Formula & Symmetry & System & Method & Remark & Log10 of the permeability in atoms/(m s) (100 °C) & Log10 of the permeability in atoms/(m s) (400 °C) & Log10 of the permeability in atoms/(m s) (800 °C) \\
\hline
cubic OsAl & Pm3̄m & Brᵢ diffusion, exposed to Br₂ at 1 bar, extrapolated from infinite dilution, ignoring compound formation & RPBE + harmonic transition-state theory on rescaled r2SCAN geometries and vibrations & not checked against measurements; the small cell strains the interstitial, raising its energy; the small cell strains the saddle, raising its energy & -105.9 & -51.0 & -25.4 \\
tetragonal titanium trialuminide & I4/mmm & Brᵢ diffusion, stable site: Br in place of Al, Al pushed out, fastest path inside the (001) plane, 1 bar partial pressure of both HBr and H₂, dilute, no compound forming & PBEsol + harmonic transition-state theory on rescaled r2SCAN geometries and vibrations & not checked against measurements; one saddle of the network is mostly a move of host atoms, with an assumed prefactor & -60.5 & -26.2 & -10.1 \\